First-principles data

Q: What does PET-MAD-S 1.6 (machine-learned potential) give for SrNi2As2 (I4/mmm, no. 139) (+3% biaxial strain in the (001) plane)?
A: The strain energy is 11.62 meV/atom and the mean in-plane stress σ_∥ (positive = tensile) is 3.289 GPa.